Computed values

We ran PET-MAD-S 1.6 (machine-learned potential) on Ti4GaIn (P-6m2) and found that its c44 is 47.49 GPa, its ν_H is 0.296, its isotropic aggregate V_P is 5.459 km/s, its polycrystalline transverse sound velocity is 2.939 km/s and its θ_D^el is 378.1 K.
We ran PET-MAD-S 1.6 (machine-learned potential) on InAl₃N₂As₂ (P3m1, trigonal) and found that its c44 is 40.11 GPa, its ν_H is 0.299, its isotropic aggregate V_P is 5.962 km/s, its polycrystalline transverse sound velocity is 3.190 km/s and its θ_D^el is 409.4 K.
When CdZn₃S₃Se (P3m1, trigonal) is calculated with Stillinger-Weber (force field), the c44 is 33.48 GPa, the ν_H is 0.302, the isotropic aggregate V_P is 5.256 km/s, the polycrystalline transverse sound velocity is 2.798 km/s and the θ_D^el is 333.1 K.
When V2WIn (P4/mmm) is calculated with HSE06, the c44 is 112.2 GPa, the ν_H is 0.275, the isotropic aggregate V_P is 5.062 km/s, the polycrystalline transverse sound velocity is 2.818 km/s and the θ_D^el is 372.7 K.
We ran PET-OMat-S+D3(BJ) (machine-learned potential) on Mg₂HgZn₅Se₈ (P3m1, trigonal) and found that its c44 is 16.42 GPa, its ν_H is 0.338, its isotropic aggregate V_P is 4.013 km/s, its polycrystalline transverse sound velocity is 1.985 km/s and its θ_D^el is 229.2 K.
When CoCu₈ (I4/mmm, tetragonal) is calculated with EAM (force field), the c44 is 79.74 GPa, the ν_H is 0.332, the isotropic aggregate V_P is 4.764 km/s, the polycrystalline transverse sound velocity is 2.391 km/s and the θ_D^el is 351.2 K.
We ran LDA on LiYPtSi (F4̄3m, cubic) and found that its c44 is 44.85 GPa, its ν_H is 0.345, its isotropic aggregate V_P is 4.651 km/s, its polycrystalline transverse sound velocity is 2.262 km/s and its θ_D^el is 301.0 K.
We ran PET-OMat-S (machine-learned potential) on Mg₃TiRh₄ (P4/mmm, tetragonal) and found that its c44 is 67.50 GPa, its ν_H is 0.291, its isotropic aggregate V_P is 5.441 km/s, its polycrystalline transverse sound velocity is 2.953 km/s and its θ_D^el is 397.9 K.
We ran MACE-MPA-0 (machine-learned potential) on CsAgS (P4/nmm, tetragonal) and found that its c44 is 10.24 GPa, its ν_H is 0.285, its isotropic aggregate V_P is 2.566 km/s, its polycrystalline transverse sound velocity is 1.408 km/s and its θ_D^el is 151.2 K.
When Cs₂MoCl₅ (P4/mmm, tetragonal) is calculated with HISS (remark: not the ground state), the c44 is 6.18 GPa, the maximum spin magnetic moment on a single atom is 2.326 μ_B, the ν_H is 0.243, the isotropic aggregate V_P is 2.675 km/s, the polycrystalline transverse sound velocity is 1.558 km/s and the θ_D^el is 157.0 K.
We ran PET-MAD-S 1.6 (machine-learned potential) on KLaTe₂ (R3m, rhombohedral) and found that its c44 is 11.92 GPa, its ν_H is 0.262, its isotropic aggregate V_P is 3.079 km/s, its polycrystalline transverse sound velocity is 1.748 km/s and its θ_D^el is 169.7 K.
When BaCaAu2Sb2 (P-3m1) is calculated with PBEsol, the c44 is 26.84 GPa, the ν_H is 0.266, the isotropic aggregate V_P is 3.373 km/s, the polycrystalline transverse sound velocity is 1.904 km/s and the θ_D^el is 210.1 K.
We ran EAM (force field) on Ti₂WCu₆ (P6/mmm, hexagonal) and found that its c44 is 28.02 GPa, its ν_H is 0.328, its isotropic aggregate V_P is 4.640 km/s, its polycrystalline transverse sound velocity is 2.347 km/s and its θ_D^el is 326.2 K.
We ran PET-MAD-S 1.6 (machine-learned potential) on RaPdI₆ (R3̄m, rhombohedral) and found that its c44 is 10.39 GPa, its ν_H is 0.305, its isotropic aggregate V_P is 2.274 km/s, its polycrystalline transverse sound velocity is 1.205 km/s and its θ_D^el is 118.2 K.
When Ba₂PdH₄ (I4/mmm, tetragonal) is calculated with PET-MAD-S 1.6 (machine-learned potential), the c44 is 3.09 GPa, the ν_H is 0.341, the isotropic aggregate V_P is 2.934 km/s, the polycrystalline transverse sound velocity is 1.443 km/s and the θ_D^el is 185.5 K.
When Ca₃Zn (P6̄m2, hexagonal) is calculated with MACE-MPA-0 (machine-learned potential), the c44 is 9.74 GPa, the ν_H is 0.338, the isotropic aggregate V_P is 3.673 km/s, the polycrystalline transverse sound velocity is 1.817 km/s and the θ_D^el is 184.0 K.
We ran PET-MAD-S 1.6 (machine-learned potential) on GaAl4P5 (I-4) and found that its c44 is 62.66 GPa, its ν_H is 0.250, its empirical-model Hv is 7.232 GPa, its isotropic aggregate V_P is 7.298 km/s, its polycrystalline transverse sound velocity is 4.214 km/s and its θ_D^el is 509.1 K.
We ran MACE-MPA-0 (machine-learned potential) on InGa₃BSb₅ (R3m, rhombohedral) and found that its c44 is 18.53 GPa, its ν_H is 0.310, its empirical-model Hv is 3.223 GPa, its isotropic aggregate V_P is 3.763 km/s, its polycrystalline transverse sound velocity is 1.975 km/s and its θ_D^el is 214.9 K.
We ran PET-OMat-S (machine-learned potential) on Sc3ZnAl3Si2 (P-62m) and found that its c44 is 68.02 GPa, its ν_H is 0.262, its isotropic aggregate V_P is 6.707 km/s, its polycrystalline transverse sound velocity is 3.807 km/s and its θ_D^el is 486.8 K.
We ran HSE06 on RuPd3 (Pm-3m) and found that its c44 is 125.2 GPa, its ν_H is 0.304, its isotropic aggregate V_P is 5.338 km/s, its polycrystalline transverse sound velocity is 2.833 km/s and its θ_D^el is 387.4 K.
We ran LDA on SrMg₂Y (Fm3̄m, cubic) and found that its c44 is 29.77 GPa, its ν_H is 0.281, its isotropic aggregate V_P is 4.145 km/s, its polycrystalline transverse sound velocity is 2.288 km/s and its θ_D^el is 246.7 K.
When TiNb₄ (R3̄m, rhombohedral) is calculated with PET-OMat-S (machine-learned potential), the c44 is 28.25 GPa, the ν_H is 0.435, the isotropic aggregate V_P is 4.823 km/s, the polycrystalline transverse sound velocity is 1.636 km/s and the θ_D^el is 211.2 K.
When Pb3SeTe2 (P-3m1) is calculated with PET-OMAD-S (machine-learned potential), the c44 is 40.18 GPa, the ν_H is 0.296, the isotropic aggregate V_P is 2.888 km/s, the polycrystalline transverse sound velocity is 1.554 km/s and the θ_D^el is 163.2 K.
When Ti₂PdAu₃ (P4mm, tetragonal) is calculated with MACE-MPA-0 (machine-learned potential), the c44 is 73.10 GPa and the ν_H is 0.327.